Calculated properties

[SCAN+rVV10] Zn2Ga2S2Se3 (space group P-3m1): hole effective mass (harmonic mean over directions) = 0.499 m_0
[DFT (LDA)] C18H10Cl2 (space group P-1), at 2 GPa: hole effective mass (harmonic mean over directions) = 2.318 m_0
[vdW-DF2] CdI2-type silicon disulfide, +6.75% shear strain between [0001] and [11-20] (remark: doubtful): hole effective mass (harmonic mean over directions) = 1.076 m_0
[DFT-PBEsol] potassium uranate (space group I4/mmm) (remark: doubtful): hole effective mass (harmonic mean over directions) = 4.130 m_0
[DFT-r2SCAN] stannite CuMn2InSe4, +1% uniaxial strain along [110]: hole effective mass (harmonic mean over directions) = 0.734 m_0, maximum site-projected spin moment = 4.358 μ_B, energy relative to the unstrained structure = 0.403 meV per atom, longitudinal stress in uniaxial tension (+) or compression (−) = 0.528 GPa
[DFT-r2SCAN] manganese hexafluorotitanate (space group Fm-3m), -0.5% biaxial strain in the (111) plane (remark: doubtful): hole effective mass (harmonic mean over directions) = 1.512 m_0
[MVS] C5H9NO3S (space group P1): hole effective mass (harmonic mean over directions) = 3.314 m_0
[rSCAN] krypton (space group Fm-3m), at 4 GPa (remark: doubtful): hole effective mass (harmonic mean over directions) = 1.204 m_0
[DFT-r2SCAN] SrCu2O4 (space group I41/a), +2.4% shear strain between [110] and [001] (remark: doubtful: two programs disagree under PBEsol): hole effective mass (harmonic mean over directions) = 5.613 m_0
[EV93] RbCdCl2Br (space group P4/mmm), -1% uniaxial strain along [001]: hole effective mass (harmonic mean over directions) = 0.607 m_0
[DFT-r2SCAN] Ca2CO4 (space group Pnma) (remark: doubtful): hole effective mass (harmonic mean over directions) = 2.204 m_0
[DFT-r2SCAN] AgCuMgSiSe4 (space group I-4): hole effective mass (harmonic mean over directions) = 0.426 m_0, median optical transition energy E_med = 5.385 eV
[r²SCAN+D3(BJ)] C16H12O2Se9 (space group P-1): hole effective mass (harmonic mean over directions) = 1.939 m_0
[DFT-PBEsol] FrAgSnCl2F4 (space group C2), +1.6% biaxial strain in the (001) plane, other dimensions held (remark: doubtful): hole effective mass (harmonic mean over directions) = 6.057 m_0
[SCAN+rVV10] Sc2S2Se (space group Immm), +4.5% shear strain between [001] and [100] (remark: doubtful): hole effective mass (harmonic mean over directions) = 0.359 m_0
[DFT-PBEsol] Be2Zn5Se2Te5 (space group R3m): hole effective mass (harmonic mean over directions) = 0.267 m_0
[DFT-r2SCAN] B7N4P3 (space group I-4m2), +3% uniaxial strain along [100]: hole effective mass (harmonic mean over directions) = 0.339 m_0, energy relative to the unstrained structure = 11.41 meV per atom, longitudinal stress in uniaxial tension (+) or compression (−) = 14.89 GPa
[rVV10] C7H8N4Te (space group P2_1) (remark: doubtful): hole effective mass (harmonic mean over directions) = 4.398 m_0
[DFT-r2SCAN] Cs2Mg2KTlTe4 (space group Cm), +4.5% shear strain between [100] and [010]: hole effective mass (harmonic mean over directions) = 0.747 m_0, energy relative to the unstrained structure = 3.204 meV per atom, shear stress σ_s = 0.540 GPa
[rev-vdW-DF2] RbHg2ScTe4 (space group I222): hole effective mass (harmonic mean over directions) = 1.123 m_0
[GLLB-SC] Se2S (space group P21): hole effective mass (harmonic mean over directions) = 1.094 m_0
[DFT-HSE06] SrSbS4 (space group P-1) (remark: doubtful): hole effective mass (harmonic mean over directions) = 0.918 m_0
[DFT-PBEsol] CdPb2SnS4 (space group C2/m): hole effective mass (harmonic mean over directions) = 0.290 m_0, G_Hill = 26.38 GPa, Hill-averaged Young's modulus = 69.59 GPa, ν (Hill average) = 0.319, polycrystalline longitudinal elastic wave velocity v_l = 3.822 km s⁻¹
[DFT-r2SCAN] RbCuF6 (space group R-3m): hole effective mass (harmonic mean over directions) = 4.107 m_0
[DFT (LDA)] Pb2MgZnS4 (space group Pmm2): hole effective mass (harmonic mean over directions) = 0.384 m_0
[DFT-PBEsol] BaSrHf2O6 (space group R3m), on the lattice of BaSrTi2O6: hole effective mass (harmonic mean over directions) = 0.548 m_0
[BEEF-vdW] TlRbSn2O3 (space group R-3m): hole effective mass (harmonic mean over directions) = 0.333 m_0, median optical transition energy E_med = 3.989 eV
[SCAN+rVV10] Ti3Pt2NiSi3 (space group Cc) (remark: doubtful): hole effective mass (harmonic mean over directions) = 0.895 m_0
[HSE06+D3(BJ)] C7H8N2O2 (space group P-1) (remark: doubtful): hole effective mass (harmonic mean over directions) = 3.090 m_0
[DFT (LDA)] PbHfS3 (space group R3c), -1.6% biaxial strain in the (0001) plane: hole effective mass (harmonic mean over directions) = 0.563 m_0
[DFT-r2SCAN] Mg6TiO8 (space group Fm-3m): hole effective mass (harmonic mean over directions) = 1.991 m_0
[rMS-RPBEl] MoH3F3 (space group R3m), at 8 GPa: hole effective mass (harmonic mean over directions) = 1.513 m_0